B in the Σ = 5 (310) symmetric tilt boundary of fcc Cu, tilt axis [001], solute coverage of 1.24 nm⁻² by DFT (PBEsol) (remark: the same calculation in r2SCAN missed its lab check) → lowest segregation energy E_seg,min with respect to the most stable solute site in bulk Cu (negative if bound) -1.72 eV